Simulation summary

DFT-r2SCAN run on Ge, H in an interstitial position neighboring a Ge vacancy, at the measured lattice, charge -3 (remark: such values missed their lab check; one k-point can split like atoms by about 0.3 eV) finished: initial-state Ge 2p binding-energy shift from the perfect crystal (mean over 2 atoms 4.4 Å from the defect's centre) = -0.75 eV
DFT-r2SCAN run on zinc blende Si0.5Ge0.5 (space group F-43m), B atom occupying a Ge lattice site, an ordered alloy, charge -1 (remark: such values missed their lab check; one k-point can split like atoms by about 0.3 eV) finished: initial-state Ge 2p binding-energy shift from the perfect crystal (mean over 11 atoms 3.8 Å from the defect's centre) = -0.26 eV